LDA predicts that FePt6In in P4/mmm has a volume of 14.8 Å³/atom.
HSE gives ScHfNO₂ in I2₁2₁2₁ (biaxial ε∥ = -1%, (001) plane) a volume of 12.0 Å³/atom.
PET-MAD-S 1.6+D3(BJ) (machine-learned potential) predicts that YHBrI in P3̄m1 has a volume of 24.2 Å³/atom.
HISS predicts that Nb2Ti3V4 in P-3m1 (+2% biaxial strain in the (0001) plane) has a volume of 16.0 Å³/atom.
SOGGA predicts that La₃RuPb in Pm3̄m has a volume of 30.8 Å³/atom.
r²SCAN gives CaCdOS in P6₃mc (+1% [0001] uniaxial strain) a volume of 19.8 Å³/atom.
GGA-PBEsol predicts that La₂Au₂Cu in C2/m has a volume of 23.4 Å³/atom.
PET-MAD-S 1.6 (machine-learned potential) gives MgSn2Bi2 in Cmc21 (remark: doubtful) a volume of 28.6 Å³/atom.
PET-OMat-S (machine-learned potential) gives LaFe₂C₂ in I4/mmm a volume of 12.4 Å³/atom.
PET-OMat-S (machine-learned potential) gives CoPtCu₅ in Cm (biaxial ε∥ = -1%, (001) plane) a volume of 12.2 Å³/atom.
r2SCANh gives Ag2HfSO6 in Fm-3m (at 5 GPa) a volume of 10.1 Å³/atom.
r²SCAN predicts that ZrV₃O₈ in Cm has a volume of 12.2 Å³/atom.